DFT results

DFT-r2SCAN run on Fr3Sb (Fm-3m) finished: r²SCAN bandgap excluding SOC = 0.64 eV
DFT-r2SCAN run on Sc2AuC (P63/mmc) finished: mean atomic volume = 16.8 A^3/atom
DFT-r2SCAN run on CeLu3Ru3 (R3m) finished: mean atomic volume = 20.7 A^3/atom
r²SCAN+rVV10 run on Cu4Ge3SiO12 (Pmm2) finished: magnetic moment = 0.00 Bohr magnetons per atom